rhombohedral HfSi2N4 (R3m) | DFT-PBEsol | atomic volume 10.1 Å³/atom
rhombohedral ordered Hg0.4Mg0.6S0.8Se0.2 (R3m), -1% biaxial strain in the (0001) plane | DFT-PBEsol | strain perpendicular to the (0001) plane 1.017 %